Calculated properties

PET-OMat-S (machine-learned potential) predicts that Fe substituting for Ru in MgRuAs [P4/nmm] (1 in 8) has an energy of substitution of 0.3 eV. PBEsol predicts that I substituting for Te (6-fold site) in Nb3Te4 [P63/m] (1 in 16) has an energy of substitution of 0.6 eV. HSE06 predicts that N substituting for O (next to 2 As and 1 Ru) in RuAsO4 [I41md] (1 in 16) (remark: doubtful: it includes the strain energy of another functional's geometry) has an energy of substitution of 2.7 eV. MACE-MPA-0 (machine-learned potential) gives scandium at the iron position (ScFe) in Co₂FeGa [Fm-3m] (1 of 8 replaced) an energy of substitution of -0.4 eV. LDA predicts that V substituting for Al in B2 NiAl [Pm-3m] (1 in 16) (remark: doubtful: it includes the strain energy of another functional's geometry) has an energy of substitution of 1.5 eV. r²SCAN+rVV10 gives indium at the aluminum position (InAl) in AlSc₂Y [P4mm] (1 of 8 replaced) an energy of substitution of -0.2 eV. PET-OMat-S (machine-learned potential) predicts that Cu substituting for Ti in NiAs-type TiSe [P63/mmc] (1 in 18) has an energy of substitution of 1.7 eV. r²SCAN+SOC gives W substituting for Ta in TiTa2B4 [Immm] (1 in 10) (remark: doubtful: it includes the strain energy of another functional's geometry) an energy of substitution of 0.9 eV. PBEsol gives oxygen at the boron position (OB) in nickel monoboride [Cmcm] (1 of 12 replaced) an energy of substitution of 0.9 eV. HSE06 gives cadmium at the indium position (CdIn) in InN₂STi₄ [P-6m2] (1 of 4 replaced) an energy of substitution of 0.2 eV. optPBE-vdW gives Ge substituting for P (next to 4 Ga) in InGa2P2Sb [Imm2] (1 in 10) (remark: doubtful: it includes the strain energy of another functional's geometry) an energy of substitution of 0.7 eV. MS-PBEl predicts that lutetium at the platinum position (LuPt) (next to 10 Pt and 2 Ti) in Pt₈Ti [I4/mmm] (1 of 24 replaced) (remark: doubtful: it includes the strain energy of another functional's geometry) has an energy of substitution of -2.2 eV. r²SCAN+SOC predicts that aluminum at the magnesium position (AlMg) in Mg₃Zr₄ [P6₃/m] (1 of 12 replaced) (remark: doubtful: it includes the strain energy of another functional's geometry) has an energy of substitution of -0.6 eV. r2SCAN predicts that silicon at the indium position (SiIn) (next to 4 P) in As₄Ga₃In₃P₂ [P3m1] (1 of 9 replaced) (remark: doubtful) has an energy of substitution of 1.2 eV. HSE06 predicts that antimony at the germanium position (SbGe) in AuGeLaSr [F-43m] (1 of 8 replaced) (remark: doubtful: it includes the strain energy of another functional's geometry) has an energy of substitution of -0.8 eV. LDA gives cobalt at the titanium position (CoTi) in cubic Laves phase Cr₂Ti (1 of 8 replaced) (remark: doubtful: it includes the strain energy of another functional's geometry) an energy of substitution of 1.7 eV.